compound, space group, system, theory, remark, valence band maximum below the vacuum level [eV], observed
monoclinic ordered Ge₀.₅Si₀.₅O₂, P2₁/c, "(010) face, 8.7 Å film", PW91, -, 8.4, -
brookite TiO₂, Pbca, "(010) face, 13.8 Å film", PBE+U, -, 7.7, "TiO2 (anatase, I41/amd): ionisation energy = 7.3 eV (valence band maximum relative to vacuum)"
InAlP2, P-4m2, "(100) surface, 18.0 Å film", HSE06@PBE, -, 5.7, -
ordered Mg₀.₅Cd₀.₅I₂, -, "neutral Mg antisite on the Cd site (Mg_Cd) in a sheet, 36-atom cell", HSE, -, 7.0, -
trigonal Ga₃PAs₂, P3m1, "(11-20) face, 5.9 Å film", r2SCAN+D3(BJ), -, 5.4, -
Cd3S2Se, Imm2, "(010) surface, 18.8 Å film", GGA-PBEsol, -, 5.8, -
hexagonal antiperovskite Ba₃NSb, -, "(11-20) face, 7.6 Å film", RPBE, -, 1.4, -
alpha-PtO₂, P-3m1, "2D form, 1 layer", LDA, -, 7.1, -
trigonal MoSeTe, P-3m1, "2D form, 1 layer", PBE+D3(BJ), doubtful, 5.5, -
GeSb₂Se₄, -, "neutral Se-site vacancy (V_Se) (site 4 of 4) in a sheet, 28-atom cell", LDA, doubtful, 4.9, -
As, Cmce, "sheet, 2 layers", r2SCAN+rVV10, -, 4.6, -
Bi2BrCl2I3, -, sheet, LAK, doubtful, 7.0, -
HgZn2SeTe2, Imm2, "(100) surface, 4.3 Å film", GGA-PBE, -, 5.2, -
ordered ZrNCl₀.₇₅Br₀.₂₅, -, 2D form, r2SCAN+D3(BJ)-ATM, doubtful, 6.8, -
chalcopyrite CdGeP2, I-42d, "(110) surface, 4.0 Å film", revPBE, -, 5.4, -
marcasite-type OsP₂, -, "(010) face, 5.9 Å film", HSE, -, 5.6, -